[revTPSS] Mo₂S₃Te (#156), neutral Mo-site vacancy (next to 3 S and 3 Te), 24 atoms per supercell (remark: doubtful: the moment doesn't fit the electron count, so bands are partly filled on this k-mesh): total spin magnetic moment of the cell = 0.750 Bohr magnetons, maximum local spin moment = 0.111 Bohr magnetons
[WC] SrIn₂P₂ (#194), La substituting for Sr, substitution level 1/6 (remark: doubtful: the moment doesn't fit the electron count, so bands are partly filled on this k-mesh): total spin magnetic moment of the cell = 0.777 Bohr magnetons, maximum local spin moment = 0.086 Bohr magnetons
[HSE06] SnSi₅C₆ (#156), Ga substituting for Si (site 1 of 5), substitution level 1/15 (remark: doubtful): total spin magnetic moment of the cell = 0.095 Bohr magnetons, maximum local spin moment = 0.010 Bohr magnetons
[rSCAN] TiVO₃ (#161), Pb substituting for vanadium, with 25% lead (remark: not the ground state): total spin magnetic moment of the cell = 9 Bohr magnetons, maximum local spin moment = 2.384 Bohr magnetons
[PBEsol] BaSrSbVO₆ (#216), Rb substituting for Sr, substitution level 1/4: total spin magnetic moment of the cell = 6.999 Bohr magnetons, maximum local spin moment = 1.294 Bohr magnetons
[PBE] Ca2Ge (I4/mmm), La substituting for Ca, under +1.5% of biaxial strain in the (001) plane, 1 in 16 (remark: doubtful: the moment doesn't fit the electron count, so bands are partly filled on this k-mesh): total spin magnetic moment of the cell = 0.778 Bohr magnetons, maximum local spin moment = 0.016 Bohr magnetons
[PBEsol] InAl₆P₇ (#8), neutral P-site vacancy (site 5 of 7), 42 atoms per supercell (remark: doubtful: the moment doesn't fit the electron count, so bands are partly filled on this k-mesh): total spin magnetic moment of the cell = 0.879 Bohr magnetons, maximum local spin moment = 0.052 Bohr magnetons
[PBE] WMoTe₄ (#187), In substituting for Mo, substitution level 1/4 (remark: doubtful): total spin magnetic moment of the cell = 0.000 Bohr magnetons, maximum local spin moment = 0.000 Bohr magnetons
[r²SCAN] SnSiO₄ (#20), neutral Si-site vacancy, 24 atoms per supercell: total spin magnetic moment of the cell = 4 Bohr magnetons
[r²SCAN] CsRbTeBr₆ (#216), neutral Te-site vacancy, 36 atoms per supercell: total spin magnetic moment of the cell = 2 Bohr magnetons, maximum local spin moment = 0.577 Bohr magnetons
[r²SCAN+rVV10] Li2TaNbO6 (R3), Mo substituting for Ta, 1 in 4 (remark: doubtful): total spin magnetic moment of the cell = 1 Bohr magnetons
[PBEsol] Y₂Sc₃Al₂N₇ (#160), Si substituting for N (site 2 of 7), with 4.76% silicon (remark: doubtful): total spin magnetic moment of the cell = 0.227 Bohr magnetons, maximum local spin moment = 0.047 Bohr magnetons
[PBE] carbon, N on a lattice site in a sheet, in-plane strain ε_xx = ε_yy = +1.5%, 12.5% N (remark: doubtful): total spin magnetic moment of the cell = 0.167 Bohr magnetons, maximum local spin moment = 0.015 Bohr magnetons
[PBEsol] NaMnSb (#129), neutral Mn-site vacancy, 24 atoms per supercell: total spin magnetic moment of the cell = 3.011 Bohr magnetons, maximum local spin moment = 3.588 Bohr magnetons
[optB88-vdW] GeSi₂N₄ (#11), neutral N-site vacancy (site 4 of 4), 28 atoms per supercell (remark: doubtful): total spin magnetic moment of the cell = 0.474 Bohr magnetons, maximum local spin moment = 0.183 Bohr magnetons
[PBEsol] CrZrO₃ (#62), N substituting for O (2-fold site), with 8.33% nitrogen (remark: not the ground state): total spin magnetic moment of the cell = 13 Bohr magnetons, maximum local spin moment = 2.745 Bohr magnetons